First-principles data

According to r2SCAN, rubidium-site barium in LaMo<sub>2</sub>O<sub>8</sub>Rb in P4/nnc (1 in 4) has a ΔE<sub>sub</sub> of -0.97 eV.